When substitutional oxygen in diamond-cubic Ge (at the measured lattice, charge -1, C2v symmetry, atom: the defect's O, with 2 Ge as neighbours) is calculated with r²SCAN, the bond angle Ge-O-Ge is 146 degrees.